First-principles data

When Hf2MoIn (P4/mmm) is calculated with PBEsol, the resistivity times mean free path, ρλ (mean over directions) is 14.54 10⁻¹⁶ Ω m², the resistivity times mean free path, ρλ (in the basal plane) is 13.50 10⁻¹⁶ Ω m², the resistivity times mean free path, ρλ (along c) is 17.16 10⁻¹⁶ Ω m², the Poisson's ratio (Hill average) is 0.307, the longitudinal speed of sound in a polycrystal is 4.189 km/s and the transverse speed of sound in a polycrystal is 2.210 km/s.
When Mg<sub>4</sub>RhCu<sub>3</sub> (P4/mmm) is calculated with MS0, the density of states within about 0.2 eV of the Fermi level is 0.418 states/eV per atom.
When BaSr<sub>2</sub>CaO<sub>4</sub> (Cmmm) (-0.8% equibiaxial strain in (001)) is calculated with r2SCAN, the volume is 17 Å³ per atom.
We ran PBEsol on Nb<sub>2</sub>MoW (Ama2) and found that its volume is 17 Å³ per atom.
We ran r2SCAN on Ga<sub>2</sub>AlNP<sub>2</sub> (P3m1) ((0001) biaxial strain, ε<sub>∥</sub> = +3%, ε<sub>⊥</sub> = 0) and found that its energy relative to the unstrained cell is 21.60 meV/atom and its mean in-plane stress, positive in tension is 6.342 GPa.
When Pd2Au (Immm) is calculated with MS1, the density of states within about 0.2 eV of the Fermi level is 1.376 states/eV per atom and the mean Fermi velocity is 2.974 10⁵ m/s.
When AlZr3 (P63/mmc) is calculated with PBEsol, the resistivity from phonons at 300 K (in the basal plane) is 72.91 μΩ cm, the resistivity from phonons at 300 K (along c) is 36.34 μΩ cm, the electron-phonon coupling constant λ is 0.521 and the electrons' mean free path at 300 K is 6.956 nm. Measurements on AlZr3 (Pm-3m) find a resistivity of 93 μΩ cm (293 K).
We ran r²SCAN+SOC on SnFe<sub>3</sub>Ge<sub>2</sub> (P6/mmm) and found that its net magnetic moment is 1.1 μB per atom.